- zinc-blende CuCl(110) surface, thickness t = 7.7 Å: PBE (remark: doubtful: the cells may differ in a second way, such as a distortion that only some of them made, so their differences needn't come from the stated change) ionization energy 5.3 eV
- rhombohedral SbI₃ (R-3), Pb-on-Sb substitution (Pb_Sb), -0.5% biaxial strain in the (0001) plane, 1/8 doping: PBE+D3(BJ) substitutional energy 0.0 eV
- ordered SnSe₀.₅S₁.₅ (P1): PET-MAD-S 1.6 (machine-learned potential) volume 29 Å^3/atom
- GeS, sheet: SCAN ionization energy 5.4 eV